DFT results

When (NH4)6Tl3Mg8RuF27 (space group P1, triclinic) (element: H) is calculated with the filling of voids (r2SCAN), the H atoms taken up per formula unit is 1.